First-principles data

| Compound | System | Functional | Remark | Result |
|---|---|---|---|---|
| aqueous [Cu(C3H5O3)(H2O)4]⁺ | octahedral, doublet, ligand bound by 1 alcohol OH and 1 carboxyl O, protonated at coordinated alcohol O; ligand, in any protonation state: L-lactate | ωB97M-V/SMD//B3LYP-D4 with 12 explicit outer waters | - | Σq_IAO(outer H2O) 0.34 e |
| melt-quenched amorphous InGaZnO4 (quench rate 270 K/ps) | O atom (neighbours Zn at 1.84 Å (which has 3 O), Ga at 1.89 Å (5 O), Zn at 1.92 Å (4 O)), undefected host, quenched structure no. 2, broadening width 1 eV, energies corrected to reproduce the experimental peak in ZnO | LAK with a full core hole on r2SCAN geometries | such values missed their lab check; a learned potential made the glass | O K-edge absorption onset at a cross section of 0.25 Mb 531.54 eV; centre of gravity of the oxygen K-edge X-ray absorption spectrum over 528–548 eV 539.15 eV; O K-edge XANES peak energy (peak 1 of 4) 534.1 eV; energy position of oxygen K-edge XANES peak 2 of 4 539.3 eV; O K-edge XANES peak position (peak 3 of 4) 543.1 eV; 4th peak energy in O K-XANES (of 4 peaks) 545.1 eV |
| cleavage of the Si-N bond in Si(NHSiH3)2(NH2)-NH2 (a Si3N4 model cluster) by aqueous F⁻ | extra explicit waters: 3, etchant: 1 M, mechanism: associative | ωB97M-V/C-PCM//B3LYP-D4 | this method missed its lab check; ωB97M-V's Si-N barriers are far below those from measured etch rates | largest free energy barrier at 25 °C measured from the reactants or any preceding minimum 58.4 kJ mol⁻¹; per-bond log10 TST rate (rate in s⁻¹) for 1 M etchant at T = 25 °C 2.6 |
| dissociative electron attachment to gas-phase Ga(OAc) giving OAc⁻ and Ga | - | r2SCAN-D4//ωB97X-D3(BJ) | not checked against measurements | 0 K thermochemical threshold energy 1.55 eV |